NbIn (P21/m) by DFT (r2SCAN) => electric field gradient (EFG) Vzz at niobium nuclei 6.11 ×10²¹ V/m², η of the EFG at Nb 0.40, Nb quadrupolar coupling magnitude 47.3 MHz, highest NQR transition frequency for Nb 7.78 MHz, electric field gradient (EFG) Vzz at indium nuclei -9.04 ×10²¹ V/m², η of the EFG at In 0.45
La3RuPt (Pnma) by DFT (r2SCAN) => electric field gradient (EFG) Vzz at ruthenium nuclei -9.49 ×10²¹ V/m², η of the EFG at Ru 0.93, Ru quadrupolar coupling magnitude 106 MHz, highest NQR transition frequency for Ru 28.2 MHz